Calculated properties

According to r2SCAN, the 16 non-hydroxyl O atoms (those within 4 Å of the defect) at interstitial H (charge +1; as a hydroxyl; nearest metals Ga at 2.4 Å, Ga at 2.4 Å, Ga at 2.6 Å, Ga at 2.7 Å and Ga at 3.4 Å) in non-crystalline Ga2O3 (remark: not checked against measurements; a learned potential made the glass; without the cell's charged background, about 0.2 eV higher per unit of positive charge) has a mean initial-state O 1s binding-energy shift (relative to the same atoms without the defect) of 0.17 eV.